Simulation summary

PBEsol run on rutile germanium(IV) oxide, neutral oxygen vacancy, -0.5% biaxial strain in the (001) plane, 24-atom supercell finished: mean outward shift of the defect site's first shell of neighbours = -0.057 Å, largest shift of a host atom = 0.106 Å
PBE run on InBi (P4/nmm), (001) surface, 14.6 Å film (remark: doubtful) finished: density of states within about 0.2 eV of the Fermi level = 0.331 states/eV per atom